Computed values

[HSE06 on r2SCAN geometries] Si (Fd-3m, cubic), iron interstitial at the 90° Shockley partial, Burgers vector 1/6⟨112⟩, line along ⟨110⟩, glide plane (111), core structure: glide set, with the single-period reconstruction, one defect per 15.4 Å of line (remark: the same calculation in r2SCAN missed its lab check; for the charge and state that HSE06 prefers; the clean core has a lower form, which was corrected for): segregation energy to the dislocation for charge state +1, sign chosen so that positive means attraction = 0.26 eV, segregation energy to the dislocation for charge state 0, sign chosen so that positive means attraction = 0.22 eV